Task: estimate the r2SCAN with a full core hole result for an O atom (neighbours Zn at 1.99 Å (which has 5 O), In at 2.15 Å (6 O), In at 2.18 Å (5 O), Zn at 2.50 Å (5 O)) in a-InGaZnO4 model prepared by cooling at 270 K/ps (undefected host, quenched structure no. 2, broadening width 1 eV, energies corrected to reproduce the experimental peak in ZnO) (remark: such values missed their lab check; a learned potential made the glass).
Answer: O K-edge onset energy (σ = 0.25 Mb) 531.28 eV, center of gravity of the O K-edge absorption from 528 to 548 eV 538.07 eV, energy position of peak 1 of 4 in the O K-edge X-ray absorption near-edge structure 532.9 eV, energy of the 2nd of 4 peaks in the O K-edge XANES 537.4 eV, energy of the 3rd of 4 absorption maxima at the oxygen K edge 541.8 eV and photon energy of the 4th of 4 absorption maxima at the oxygen K edge 544.7 eV

Q: What does r2SCAN with a full core hole give for an O atom (neighbours Ga at 1.94 Å (which has 5 O), Ga at 2.08 Å (6 O), In at 2.14 Å (6 O), In at 2.29 Å (6 O)) in amorphous InGaZnO_x (In/Ga/Zn molar ratio 3/2/1) (undefected host, quenched structure no. 5, broadening width 1 eV, energies corrected to reproduce the experimental peak in ZnO) (remark: such values missed their lab check; a learned potential made the glass)?
A: The O K-edge onset energy (σ = 0.25 Mb) is 532.55 eV, the center of gravity of the O K-edge absorption from 528 to 548 eV is 538.53 eV, the energy position of peak 1 of 3 in the O K-edge X-ray absorption near-edge structure is 534.6 eV, the energy of the 2nd of 3 peaks in the O K-edge XANES is 537.5 eV and the energy of the 3rd of 3 absorption maxima at the oxygen K edge is 538.9 eV.

Task: estimate the LAK with a full core hole on r2SCAN geometries result for an O atom (neighbours Ga at 1.80 Å (which has 4 O), Ga at 1.81 Å (4 O), Zn at 2.01 Å (4 O)) in amorphous gallium zinc oxide with an atomic Ga:Zn ratio of 2:1 (undefected host, quenched structure no. 3, broadening width 1 eV, energies corrected to reproduce the experimental peak in ZnO) (remark: such values missed their lab check; a learned potential made the glass).
Answer: O K-edge onset energy (σ = 0.25 Mb) 532.83 eV, center of gravity of the O K-edge absorption from 528 to 548 eV 538.90 eV, energy position of peak 1 of 3 in the O K-edge X-ray absorption near-edge structure 535.2 eV, energy of the 2nd of 3 peaks in the O K-edge XANES 537.6 eV and energy of the 3rd of 3 absorption maxima at the oxygen K edge 544.3 eV

Task: estimate the LAK with a full core hole on r2SCAN geometries result for an O atom (neighbours Zn at 1.85 Å (which has 4 O), Zn at 1.87 Å (4 O), Zn at 1.89 Å (4 O)) in amorphous indium zinc oxide with an atomic In:Zn ratio of 1:3 (undefected host, quenched structure no. 6, broadening width 1 eV, energies corrected to reproduce the experimental peak in ZnO) (remark: such values missed their lab check; a learned potential made the glass).
Answer: O K-edge onset energy (σ = 0.25 Mb) 531.57 eV, center of gravity of the O K-edge absorption from 528 to 548 eV 538.92 eV, energy position of peak 1 of 3 in the O K-edge X-ray absorption near-edge structure 533.9 eV, energy of the 2nd of 3 peaks in the O K-edge XANES 537.3 eV and energy of the 3rd of 3 absorption maxima at the oxygen K edge 543.4 eV